Simulation summary

[r²SCAN] BaMg4Al in Pmma: cell volume per atom = 28.0 Å³ per atom
[r2SCAN+U] MnAlW2O8 in P-1: shortest W–O distance = 1.80 angstrom, shortest Al–O distance = 1.81 angstrom, shortest Mn–O distance = 2.01 angstrom
[r²SCAN] LaZn4Ga3 in P4/mmm: worst-axis ρ0λ = 24.5 ×10⁻¹⁶ Ω m²
[r²SCAN] VNi12Sb3 in P4/mmm: magnetic polarization J = 0.092 T, P(EF) = 2 %
[r²SCAN] Hf4Fe3Rh in Pmmm: shortest Hf–Fe distance = 2.69 angstrom, shortest Hf–Rh distance = 2.75 angstrom
[r2SCAN shifted to the HSE06 gap] rhombohedral Na₂Hf(BO₃)₂ in R3̄, No. 148: refractive index for 589 nm light polarised normal to the c axis = 1.73, index of refraction for c-polarized light (589 nm) = 1.67
[r²SCAN] tetragonal La₆MgCu in I4/mmm, No. 139: average Bader volume per La atom = 34.9 Å³, average Bader volume per Mg atom = 25.7 Å³, average Bader volume per Cu atom = 30.5 Å³
[r²SCAN] orthorhombic Na₃Gd(CO₃)₃ in Ama2, No. 40, 155Gd Mössbauer spectrum: isomer shift δ at the Gd site referred to a source embedded in SmPd₃ = 0.61 mm/s, gadolinium nuclear quadrupole coupling e²Qq = -1.27 mm/s, zz component of the Gd electric-field-gradient tensor in its principal axis system = -2.88 ×10²¹ V/m², EFG asymmetry (Gd) = 0.45